First-principles data

Task: estimate the r2SCAN meta-GGA result for Mg$_{3}$PdCu$_{2}$ in P4/mmm.
Answer: ε$_{2}$ at 0.5 eV excluding the intraband (Drude) term 46, ε$_{2}$ at 0.75 eV excluding the intraband (Drude) term 50, ε$_{2}$ at 1 eV excluding the intraband (Drude) term 23, ε$_{2}$ at 1.25 eV excluding the intraband (Drude) term 11, ε$_{2}$ at 1.5 eV excluding the intraband (Drude) term 8.6 and ε$_{2}$ at 2 eV excluding the intraband (Drude) term 12

Q: What does r²SCAN+rVV10 give for Ba2OBr2 in Ibam?
A: The elastic constant C$_{11}$ is 36.2 GPa, the elastic constant C$_{12}$ is 31.3 GPa, the elastic constant C$_{13}$ is 20.2 GPa, the elastic constant C$_{22}$ is 60.2 GPa, the elastic constant C$_{23}$ is 16.0 GPa and the elastic constant C$_{33}$ is 64.6 GPa.

Task: estimate the r2SCAN meta-GGA result for Y$_{2}$Ir in Pnma.
Answer: Bader volume averaged over Y sites 17.4 Å³ and Bader volume averaged over Ir sites 38.7 Å³

Task: estimate the r²SCAN+U result for MgCo4(P2O7)4 in P1.
Answer: shear modulus G 34.4 GPa, E-modulus 86.1 GPa, negative ratio of transverse to axial strain 0.25, density 3.18 g/cc, bulk modulus B 53.3 GPa and universal anisotropy index A^U 1.1

Task: estimate the r2SCAN meta-GGA result for La$_{4}$GaSiN in Cmcm.
Answer: volume-normalized absorption cross section of a small nanosphere in water (400–700 nm) 18 μm²/μm³ and volume-normalized absorption cross section of a small nanosphere in water (700–1350 nm) 6.4 μm²/μm³

Q: What does r²SCAN+rVV10 give for GeAsSe in C2/m?
A: The Bader volume averaged over Ge sites is 17.2 Å³, the Bader volume averaged over As sites is 27.2 Å³ and the Bader volume averaged over Se sites is 30.3 Å³.

Task: estimate the r2SCAN meta-GGA result for Ag$_{3}$InS$_{3}$ in P2$_{1}$/c.
Answer: VBM-referenced center of mass of the occupied S 3p partial DOS -2.93 eV

Q: What does HSE06 hybrid DFT give for C$_{4}$H$_{5}$N$_{2}$SCl in Cmcm?
A: The calculated band gap is 3.0 eV.